At the DFT-PBE level, CoMnP (P-62m) (remark: doubtful: it includes the strain energy of another functional's geometry) shows a formation energy of -0.61 eV/atom.

At the BLYP level, Li3SrGaTe4 (P-43m) shows a computed band gap of 0.31 eV.

At the MACE-MPA-0 (machine-learned potential) level, Hf2Ta3WC6 (Cm) shows a volume of 11.4 Å³/atom.

At the PBEsol+D3 level, MgS (P6_3mc) (-0.5% uniaxial strain along [1-100]) shows an energy relative to the unstrained cell of 0.091 meV/atom and a uniaxial stress, positive in tension of -0.253 GPa.